Formula & System & Functional & Remark & Result \\
\hline
the gas-phase reaction CH3NCHC(CH2)OH → CH3NCHCCH + H2O & - & transition-state theory on ωB97M-V//PBE0-D3(BJ) with Lindemann falloff & this method missed its lab check on main-group rates & log10 k (s⁻¹) at 300 °C in 100 Pa N$_{2}$ -17.0 \\
gas-phase reaction Si(CH3)3(OC(CH3)(CHC(CH3)(O))) → Si(CH3)3(OH) + CH3C(O)CHCCH2 & - & transition-state theory on ωB97M(2)//PBE0-D3(BJ) with Lindemann falloff & the same calculation in ωB97M-V missed its lab check on main-group rates & log10 k (s⁻¹) at 300 °C in 100 Pa N$_{2}$ -15.5 \\
gas-phase reaction Ti(N(CH3)2)4 → Ti(CH3NCH2)(N(CH3)2)2 + HN(CH3)2 & - & transition-state theory on ωB97M-V//PBE0-D3(BJ) with Lindemann falloff & this method missed its lab check on main-group rates; the saddle lies below the separated products & log10 k (s⁻¹) at 300 °C in 100 Pa N$_{2}$ -1.0 \\
inward diffusion of H at the ferromagnetic Ni(111) surface & from the most stable adsorbed state of H to its most stable absorbed state at depth ≤ 2.15 Å, at 2.1 atoms/nm², tunneling ignored & rev-vdW-DF2 + harmonic transition-state theory & - & log₁₀[k(200 °C)/s⁻¹] 4.3; log₁₀[k(300 °C)/s⁻¹] 5.9; log₁₀[k(400 °C)/s⁻¹] 6.9 \\
outward diffusion of C at the Ir(100) surface & 1.7 C atoms/nm², from its most stable site up to 2.15 Å deep to that on the surface & BEEF-vdW + harmonic transition-state theory on rescaled rev-vdW-DF2 geometries and vibrations & the real surface reconstructs, unlike this one & log₁₀[k(200 °C)/s⁻¹] 11.9; log₁₀[k(300 °C)/s⁻¹] 12.1; log₁₀[k(400 °C)/s⁻¹] 12.2 \\
Si$_{32}$P$_{4}$O$_{74}$ model of phosphosilicate glass with one phosphorus atom per eight silicon atoms & reaction P=O + H2O → P(OH)-OH of one molecule with one P=O bond, at one representative 1.45 Å bond, attacked P with P–O bond lengths of 1.45, 1.55, 1.55 and 1.59 Å, double-bonded O bound to 1 P & transition-state theory on r2SCAN+rVV10 & not checked against measurements; the glass is a bond-switching model; may be several orders of magnitude too high; no tunnelling or back reaction & log10 of the first-order rate constant in s⁻¹ at 25 °C for a molecule adjacent to the bond -13.7; log10 per-bond rate (s⁻¹, equilibrated with 1 bar of gas, 25 °C) -13.7 \\
inward diffusion of C at the Al-terminated θ-CuAl2(001) surface & 1.4 C atoms/nm², from its most stable site on the surface to that up to 2.15 Å deep & RPBE + harmonic transition-state theory on rescaled rev-vdW-DF2 geometries and vibrations & not checked against measurements & log₁₀[k(200 °C)/s⁻¹] 0.2; log₁₀[k(300 °C)/s⁻¹] 2.5; log₁₀[k(400 °C)/s⁻¹] 4.0 \\
gas-phase reaction AlH2I → AlH + HI & - & transition-state theory on PBE0-D3(BJ)//ωB97M-V with Lindemann falloff & the same calculation in ωB97M-V missed its lab check on main-group rates; the saddle lies below the separated products & log10 k (s⁻¹) at 300 °C in 100 Pa N$_{2}$ -12.6 \\
glassy ZrO$_{2}$ & reaction Zr-O + NH3 → Zr-NH2 + H-O of one molecule with one Zr-O bond, single 2.03 Å bond picked for low TS energy, attacked Zr 7-fold coordinated by O, leaving O 3-fold coordinated by Zr with its other bonds at 106° and 110° to this one & transition-state theory on r2SCAN+rVV10 & not checked against measurements; a learned potential made the glass; other bonds change too; the search is unsure in glasses with a metal; includes the molecule's move from another atom, where it may react more easily; the attacked bond doesn't fully break; no tunnelling or back reaction & log10 of the first-order rate constant in s⁻¹ at 400 °C for a molecule adjacent to the bond 9.7; log10 of the first-order rate constant in s⁻¹ at 900 °C for a molecule adjacent to the bond 11.2 \\
N out-diffusion at the Si-terminated C54-TiSi$_{2}$(111) surface & axes a < b < c, 1.5 N atoms/nm², from its most stable site up to 2.15 Å deep to that on the surface & r2SCAN+rVV10 + harmonic transition-state theory on rescaled rev-vdW-DF2 geometries and vibrations & not checked against measurements; the clean surface is partly reconstructed & log₁₀[k(200 °C)/s⁻¹] 7.5; log₁₀[k(300 °C)/s⁻¹] 8.5; log₁₀[k(400 °C)/s⁻¹] 9.1 \\
borosilicate glass with four B to 15 Si (modelled as Si30B8O72) & reaction B-O + H2O → B-OH + H-O of one molecule with one B-O bond, at one 1.37 Å bond picked for a low transition state, with the attacked B bonded to 3 O, and the leaving O to 1 B and 1 Si at an angle of 124° to the bond & transition-state theory on r2SCAN+rVV10 & not checked against measurements; the glass is a bond-switching model; may be several orders of magnitude too high; no tunnelling or back reaction & log10 of the first-order rate constant in s⁻¹ at 25 °C for a molecule adjacent to the bond 0.8; log10 per-bond rate (s⁻¹, equilibrated with 1 bar of gas, 25 °C) 0.6 \\
hydrogenated silicon-rich silicon nitride (SRN, a-SiN:H, H atomic fraction 13%) represented by Si$_{52}$N$_{56}$H$_{16}$ & reaction Si-N + H2O → Si-OH + H-N of one molecule with one Si-N bond, one 1.78 Å Si–N linkage selected for low TS energy, attack at the Si center bearing 3 N and 1 Si, leaving N bridging 3 Si at 103° and 113° to the linkage & transition-state theory on r2SCAN+rVV10 & not checked against measurements; the glass is a bond-switching model; may be several orders of magnitude too high; no tunnelling or back reaction & log10 of the first-order rate constant in s⁻¹ at 25 °C for a molecule adjacent to the bond 7.6; log10 per-bond rate (s⁻¹, equilibrated with 1 bar of gas, 25 °C) 7.6 \\